Simulation summary

compound & symmetry & case & theory & remark & result \\
\hline
PdNiZn2 & Pmmm & +2.4% shear strain between [100] and [001] & GGA-PBE & - & density of states within about 0.2 eV of the Fermi level 0.283 states/eV per atom; mean Fermi velocity 7.838 10⁵ m/s; energy relative to the unstrained cell 1.118 meV/atom; shear stress 1.230 GPa \\
AlC2Nb & No. 123 & using the HfAlC2 cell parameters & GGA-PBEsol & - & density of states within about 0.2 eV of the Fermi level 0.273 states/eV per atom; mean Fermi velocity 4.519 10⁵ m/s \\
Pt2SSe2Te & Pm & -3.6% biaxial strain in the (100) plane & WC & - & density of states within about 0.2 eV of the Fermi level 0.273 states/eV per atom \\
InNi2Sb & No. 31 & -1% uniaxial deformation along [010] & GGA-PBEsol & - & density of states within about 0.2 eV of the Fermi level 0.360 states/eV per atom; energy relative to the unstrained cell 0.350 meV/atom; uniaxial stress, positive in tension -0.736 GPa \\
GeN2Zn & No. 187 & under 3 GPa pressure & PBE+D3(BJ) & doubtful & density of states within about 0.2 eV of the Fermi level 0.327 states/eV per atom \\
Heusler Co2SnV & - & - & r²SCAN & - & density of states within about 0.2 eV of the Fermi level 0.805 states/eV per atom; mean Fermi velocity 1.757 10⁵ m/s; spin polarisation near the Fermi level 99.99 %; largest spin moment on one atom 1.191 μB \\
CGe2Si2Sn & No. 8 & - & PBE+SOC & - & density of states within about 0.2 eV of the Fermi level 0.169 states/eV per atom \\
Sb4AlP2As3 & I-4m2 & - & GGA-PBEsol & - & density of states within about 0.2 eV of the Fermi level 0.393 states/eV per atom \\
Nd2Tl3Zn3 & No. 47 & under biaxial strain of +0.8% in the (010) plane & GGA-PBE & - & density of states within about 0.2 eV of the Fermi level 1.299 states/eV per atom; spin polarisation near the Fermi level 39.34 %; largest spin moment on one atom 3.182 μB; energy relative to the unstrained cell 0.552 meV/atom; mean in-plane stress, positive in tension 0.410 GPa \\
Zr3Cu4Ge2 & P-62m & +1% uniaxial strain along [1-100] & PW91 & - & density of states within about 0.2 eV of the Fermi level 0.374 states/eV per atom \\
GeSi3Ti3V & No. 6 & using the ZrTi3Si3Ge cell parameters & optB86b-vdW & - & density of states within about 0.2 eV of the Fermi level 0.590 states/eV per atom \\
SnSSe & R3m & on the lattice of MoSSe & PBE+D3(BJ) & - & density of states within about 0.2 eV of the Fermi level 0.564 states/eV per atom; mean Fermi velocity 7.522 10⁵ m/s \\
Al2Cu5Ni & No. 166 & (11-20) plane strained biaxially by -3%, remaining dimensions unchanged & GGA-PBEsol & - & density of states within about 0.2 eV of the Fermi level 0.298 states/eV per atom; mean in-plane stress, positive in tension -13.55 GPa \\
Li4Pt & No. 229 & - & GGA-PBE & - & density of states within about 0.2 eV of the Fermi level 0.225 states/eV per atom \\
NbTiCr2N2 & P4mm & - & r²SCAN & doubtful: the average over energy may be far from the value at the Fermi level itself, and can even change the other way & density of states within about 0.2 eV of the Fermi level 0.375 states/eV per atom \\
AlCu & No. 166 & - & PBE+D3 & - & density of states within about 0.2 eV of the Fermi level 0.300 states/eV per atom; mean Fermi velocity 9.800 10⁵ m/s \\